| formula | case | method | remark | result |
|---|---|---|---|---|
| Ga-Zn-O in the amorphous phase (Ga:Zn at. ratio 1:1) | Ga atom (bonded to 6 O; 3.89 Å from the defect) at interstitial H (charge -1; as H on metal; nearest metals Zn at 1.7 Å, Zn at 1.7 Å, Ga at 3.1 Å, Ga at 3.2 Å and Ga at 3.4 Å) | LAK on r2SCAN geometries | such values missed their lab check; a learned potential made the glass; usually not the lowest form at this charge | C_Q(⁷¹Ga) 15.4 MHz |
| Ga-Zn-O in the amorphous phase (Ga:Zn at. ratio 5:1) | Ga atom (bonded to 4 O at 1.82 to 1.89 Å) (the lower in coupling of 2 such), quenched structure 7, no defects | HSE06 on r2SCAN geometries | such values missed their lab check; a learned potential made the glass | C_Q(⁷¹Ga) 8.2 MHz |
| Ga-Zn-O in the amorphous phase (Ga:Zn at. ratio 2:1) | Ga atom (bonded to 4 O; 3.60 Å from the defect) at an O vacancy holding one H (charge +1; as H on metal; the missing O was bonded to 3 Ga; nearest metals Ga at 1.6 Å, Ga at 2.2 Å, Ga at 2.7 Å, Zn at 3.2 Å and Ga at 3.5 Å) | HSE06 on r2SCAN geometries | such values missed their lab check; a learned potential made the glass | C_Q(⁷¹Ga) 17.6 MHz |
| amorphous In-Ga oxide (In:Ga = 1:5) | Ga atom (bonded to 5 O at 1.86 to 2.14 Å), defect-free, quenched sample 6 | r2SCAN meta-GGA | such values missed their lab check; a learned potential made the glass | C_Q(⁷¹Ga) -16.0 MHz; EFG asymmetry parameter η 0.83 |
| In-Ga-O in the amorphous phase (In:Ga at. ratio 1:2) | Ga atom (bonded to 4 O at 1.83 to 1.90 Å), quenched structure 7, no defects | r2SCAN meta-GGA | such values missed their lab check; a learned potential made the glass | C_Q(⁷¹Ga) -23.3 MHz; EFG asymmetry parameter η 0.52 |
| amorphous In-Ga-Zn oxide (In:Ga:Zn = 3:2:1) | Ga atom (neighbours O at 1.83, 1.85 and 1.91 Å; H at 1.59 Å; nearest metal Zn at 3.08 Å; 1.59 Å from the defect) at interstitial H (charge -1; as H on metal; nearest metals Ga at 1.6 Å, In at 2.3 Å, Zn at 2.7 Å, In at 2.8 Å and In at 3.3 Å) | HSE06 on r2SCAN geometries | such values missed their lab check; a learned potential made the glass; usually not the lowest form at this charge | C_Q(⁷¹Ga) 20.0 MHz; EFG asymmetry parameter η 0.27 |
| amorphous Ga2O3 (a-Ga2O3) | Ga atom (with a share of the trapped electrons; neighbours O at 1.90, 1.90 and 1.91 Å; nearest metal Ga at 2.41 Å; 1.65 Å from the defect) at an O vacancy holding one H (charge -1; as H on metal; the missing O was bonded to 3 Ga; nearest metals Ga at 1.7 Å, Ga at 1.7 Å, Ga at 2.0 Å, Ga at 3.3 Å and Ga at 3.3 Å) | LAK on r2SCAN geometries | such values missed their lab check; a learned potential made the glass; metals trap two of the electrons | C_Q(⁷¹Ga) -28.2 MHz; EFG asymmetry parameter η 0.61 |
| amorphous mixed oxide of indium, gallium and zinc in the atomic proportions 1:4:1 | Ga atom (bonded to 5 O and 1 H; to 5 O without the defect; 1.83 Å from the defect) at interstitial H (charge -1; as H on metal; nearest metals Zn at 1.6 Å, Ga at 1.8 Å, Ga at 2.4 Å, Ga at 2.8 Å and Ga at 2.9 Å) | HSE06 on r2SCAN geometries | such values missed their lab check; a learned potential made the glass; usually not the lowest form at this charge; includes a lasting rearrangement of the glass | C_Q(⁷¹Ga) -11.4 MHz |
| amorphous mixed oxide of indium, gallium and zinc in the atomic proportions 2:3:1 | Ga atom (bonded to 4 O; 3.38 Å from the defect) at interstitial H (charge -1; as H on metal; nearest metals Ga at 1.5 Å, Ga at 2.5 Å, Ga at 2.7 Å, In at 2.9 Å and In at 3.2 Å) | LAK on r2SCAN geometries | such values missed their lab check; a learned potential made the glass; usually not the lowest form at this charge | C_Q(⁷¹Ga) 20.5 MHz |